ωB97M-V//r²SCAN+rVV10 gives the reaction O-H* + GeCl4 → O-GeCl3* + HCl on amorphous Al2O3 with 7.2 OH per 100 Å² of surface (1.11 nm² cell) (remark: r2SCAN+rVV10 missed its lab check on barriers; includes a surface proton's move; one patch of a glass that a learned potential made; the slab has a lower form) an activation barrier (from the adsorbed state) of 0.33 eV. r²SCAN+rVV10 predicts that AlMe3 adsorbed on Mo(110), with half a layer of O in threefold hollows (2×1) (coverage 0.89 per nm², intact) (remark: at best metastable, as a reacted form is lower in r2SCAN+rVV10) has a shortest bond from adsorbate C to surface Mo of 2.33 Å, a shortest bond from adsorbate Al to surface O of 1.85 Å, a largest change in Al-C bond length on adsorption of 0.214 Å and a largest change in C-H bond length on adsorption of 0.027 Å. hybrid DFT (HSE06) gives an interstitial Mo atom in α-quartz GeO2 [P3_121, No. 152] (with the pure elements as reservoirs) (remark: a lower state may be missing; a hybrid suits this metal reservoir poorly; not checked against measurements) a formation energy with Fermi level at valence band top (charge 0) of 4.21 eV, a formation energy with Fermi level at valence band top (charge -1) of 9.10 eV and a formation energy with Fermi level at valence band top (charge -2) of 14.27 eV. r²SCAN+rVV10 gives a gain peak (mostly the bend of NH bonded to two Si) in the infrared difference spectrum (after less before, reacting groups only, field normal to the surface, 20 cm-1 line width) of the step N-H* + Hf(NMe2)4 → N-Hf(NMe2)3* + HNMe2 on β-phase Si3N4 (0001) surface with areal densities of 6.0 NH2/nm² and 6.0 NH/nm² (1.5 nm² cell) (remark: such values missed their lab check in r2SCAN+rVV10; the product may have lower forms) a harmonic wavenumber of 1158 cm-1.